Sc3Pd2 in P4/mbm, (100) facet, film 3.6 angstroms in thickness by HSE06 (remark: doubtful: it includes the strain energy of another functional's geometry) => surface energy 1.48 J m⁻²